Calculated properties

According to r²SCAN+D4, an antimony-on-tellurium substitution (Sb_Te) (site 1 of 2) in Mg3Se4Te2Zn3 (space group P3m1, No. 156) (sublattice concentration 1/6) (remark: doubtful: the moment doesn't fit the electron count, so bands are partly filled on this k-mesh) has a net spin magnetization integrated over the cell of 0.556 Bohr magnetons and a maximum atom-resolved spin moment of 0.120 Bohr magnetons.
At the r²SCAN+D3(BJ) level, a zirconium-on-tantalum substitution (Zr_Ta) in O6Ta2V (space group P42/mnm, No. 136) (sublattice concentration 1/8) (remark: not the ground state) shows a net spin magnetization integrated over the cell of 11 Bohr magnetons and a maximum atom-resolved spin moment of 2.077 Bohr magnetons.
At the DD-RSH-CAM level, an antimony-on-sulfur substitution (Sb_S) (site 2 of 6) in PtS6SnZr (space group P3m1, No. 156) (sublattice concentration 1/24) (remark: doubtful) shows a net spin magnetization integrated over the cell of 1 Bohr magnetons.
According to SOGGA11, a neutral nitrogen vacancy (V_N) (site 2 of 4) in AlInN2 (space group Pmn21, No. 31) (supercell of 32 atoms) (remark: doubtful) has a net spin magnetization integrated over the cell of 0.002 Bohr magnetons and a maximum atom-resolved spin moment of 0.000 Bohr magnetons.
At the DFT (PBEsol) level, an arsenic-on-selenium substitution (As_Se) (site 1 of 3) in Hg2S5Se3Zn6 (space group R3m, No. 160) (sublattice concentration 1/9) (remark: doubtful) shows a net spin magnetization integrated over the cell of 0.247 Bohr magnetons and a maximum atom-resolved spin moment of 0.051 Bohr magnetons.
According to HSE06 hybrid DFT, Mn substituting for Hf (13-fold site) in Hf5Te4 (space group I4/m) (1 in 15) has a net spin magnetization integrated over the cell of 3.105 Bohr magnetons and a maximum atom-resolved spin moment of 4.325 Bohr magnetons.
At the DFT (PBEsol) level, a tungsten-on-lead substitution (W_Pb) in galena (PbS) (sublattice concentration 1/16) (remark: doubtful: the moment doesn't fit the electron count, so bands are partly filled on this k-mesh) shows a net spin magnetization integrated over the cell of 3.332 Bohr magnetons and a maximum atom-resolved spin moment of 1.639 Bohr magnetons.
According to r2SCAN meta-GGA, a cadmium-on-silver substitution (Cd_Ag) in AgK2Sb (space group Cmcm, No. 63) (sublattice concentration 1/8) (remark: doubtful) has a net spin magnetization integrated over the cell of 0.499 Bohr magnetons and a maximum atom-resolved spin moment of 0.041 Bohr magnetons.